DFT results

Compound  Symmetry  Theory  Result
Co₂OF₃  P2₁  r²SCAN+U  calculated least direct gap 1.60 eV
trigonal Y₂O₂S  -  r²SCAN+rVV10  bulk modulus 130 GPa
Ti₅NiBi₂  I4/mcm  DFT-LDA  calculated band gap 0.00 eV
TaIr  Pm3̄m  GGA-PBE  density 18.71 g/cm³; energy above competing phases 320 meV/atom; cohesive energy 8.01 eV/atom; states at Fermi level 1.26 per eV per atom